Calculated properties

Within DFT (r2SCAN), BaPd2Si2 (No. 15) (without spin polarization) is found to have a shear modulus G of 34.5 GPa and a tensile modulus of 92.2 GPa. Nb3P4 (No. 8) was studied in r2SCAN+rVV10, where its magnetic moment equals 0.0 μ_B/atom.